DFT results

Calculations on ordered Ba0.5Sr0.5Cu2 in P6/mmm with r2SCAN meta-GGA yield a resistivity times mean free path, ρλ (along c) of 32.52 10⁻¹⁶ Ω m².
Calculations on LaRhNiP2 in I-4m2 with r2SCAN meta-GGA yield a resistivity times mean free path, ρλ (along c) of 9.825 10⁻¹⁶ Ω m².
Calculations on Pt4AuCu in P4/mmm with r2SCAN meta-GGA yield a resistivity times mean free path, ρλ (along c) of 8.429 10⁻¹⁶ Ω m².
With r2SCAN meta-GGA, we obtain for RhCu2Al3 in P4/mmm a resistivity times mean free path, ρλ (along c) of 9.513 10⁻¹⁶ Ω m².
Calculations on Zn2LaSi2 in P4/mmm with DFT (PBEsol) (remark: doubtful) yield a resistivity times mean free path, ρλ (along c) of 15.33 10⁻¹⁶ Ω m².
With r2SCAN meta-GGA, we obtain for SrAgSn3 in I4mm a resistivity times mean free path, ρλ (along c) of 89.36 10⁻¹⁶ Ω m².
Calculations on RhCu5 in P4/mmm with DFT (PBEsol) yield a resistivity times mean free path, ρλ (along c) of 14.23 10⁻¹⁶ Ω m².
With DFT (PBEsol), we obtain for AgLaSn in P6_3/mmc a resistivity times mean free path, ρλ (along c) of 63.27 10⁻¹⁶ Ω m².
With r2SCAN meta-GGA, we obtain for Mg2Cu in P6_3/mmc a resistivity times mean free path, ρλ (along c) of 11.38 10⁻¹⁶ Ω m².
Calculations on Rh5Ir in P4/mmm with DFT (PBEsol) yield a resistivity times mean free path, ρλ (along c) of 4.044 10⁻¹⁶ Ω m².
Calculations on ordered Ni2Ge0.5Si0.5 in P4mm with r2SCAN meta-GGA yield a resistivity times mean free path, ρλ (along c) of 33.13 10⁻¹⁶ Ω m².
Calculations on BaZn2Ge2 in I4/mmm with r2SCAN meta-GGA yield a resistivity times mean free path, ρλ (along c) of 47.70 10⁻¹⁶ Ω m².
With r2SCAN meta-GGA, we obtain for rock salt titanium(IV) carbide in Fm-3m (+1.5% uniaxial strain along [001], other dimensions held) a resistivity times mean free path, ρλ (along c) of 23.67 10⁻¹⁶ Ω m², an energy relative to the unstrained cell of 3.446 meV/atom and a uniaxial stress, positive in tension of 7.163 GPa.
Calculations on Y3Cd2Ag in P4/mmm with r2SCAN meta-GGA yield a resistivity times mean free path, ρλ (along c) of 16.91 10⁻¹⁶ Ω m².
Calculations on Zr3MoAu2 in P4/mmm with r2SCAN meta-GGA yield a resistivity times mean free path, ρλ (along c) of 15.63 10⁻¹⁶ Ω m².
With r2SCAN meta-GGA, we obtain for Sc2CuZn3 in R-3m a resistivity times mean free path, ρλ (along c) of 14.13 10⁻¹⁶ Ω m².
With r2SCAN meta-GGA, we obtain for LaAu2ZnGe in I-4m2 a resistivity times mean free path, ρλ (along c) of 24.77 10⁻¹⁶ Ω m².
Calculations on SrMgPd2Zn in I-4m2 with DFT (PBEsol) yield a resistivity times mean free path, ρλ (along c) of 17.15 10⁻¹⁶ Ω m².
Calculations on ordered In0.5Ga0.5Te in P4/mmm (at 6 GPa) with r2SCAN meta-GGA yield a resistivity times mean free path, ρλ (along c) of 12.44 10⁻¹⁶ Ω m².
Calculations on Sc3AuIn2 in P4/mmm with r2SCAN meta-GGA yield a resistivity times mean free path, ρλ (along c) of 11.63 10⁻¹⁶ Ω m².
With DFT (PBEsol), we obtain for LiMg in P-6m2 a resistivity times mean free path, ρλ (along c) of 12.40 10⁻¹⁶ Ω m².
Calculations on Ba2Zn2SiAl in P-6m2 with r2SCAN meta-GGA (remark: doubtful: two programs disagree under PBEsol) yield a resistivity times mean free path, ρλ (along c) of 506.2 10⁻¹⁶ Ω m².
With DFT (PBEsol), we obtain for BaAuZn3 in I4mm a resistivity times mean free path, ρλ (along c) of 19.23 10⁻¹⁶ Ω m².
Calculations on YZrTe in P4/nmm (on the lattice of ScZrTe) with r2SCAN meta-GGA yield a resistivity times mean free path, ρλ (along c) of 26.89 10⁻¹⁶ Ω m².
Calculations on ThSi2-type yttrium disilicide with DFT (PBEsol) yield a resistivity times mean free path, ρλ (along c) of 10.05 10⁻¹⁶ Ω m².
Calculations on WVC in P-3m1 with r2SCAN meta-GGA yield a resistivity times mean free path, ρλ (along c) of 8.918 10⁻¹⁶ Ω m².
With r2SCAN meta-GGA, we obtain for SrMgZnAl2 in I-4m2 a resistivity times mean free path, ρλ (along c) of 11.55 10⁻¹⁶ Ω m².
Calculations on Pt2Ga2Al in P-3m1 with r2SCAN meta-GGA yield a resistivity times mean free path, ρλ (along c) of 23.23 10⁻¹⁶ Ω m².
With r2SCAN meta-GGA, we obtain for BaCaRh2Ge2 in P4mm a resistivity times mean free path, ρλ (along c) of 20.84 10⁻¹⁶ Ω m².
With r2SCAN meta-GGA, we obtain for ZnLa2N2 in I4/mmm (on the lattice of MgLa2N2) a resistivity times mean free path, ρλ (along c) of 15.00 10⁻¹⁶ Ω m².
With r2SCAN meta-GGA, we obtain for YCuIn in P6_3/mmc (on the lattice of ScCuIn) a resistivity times mean free path, ρλ (along c) of 6.261 10⁻¹⁶ Ω m².
With r2SCAN meta-GGA, we obtain for LaScSi in P4/nmm a resistivity times mean free path, ρλ (along c) of 14.08 10⁻¹⁶ Ω m².